Computed values

[vdW-DF2] ScGeBiTe4, sheet, +1.5% biaxial strain in its plane (remark: doubtful): EA = 5.4 eV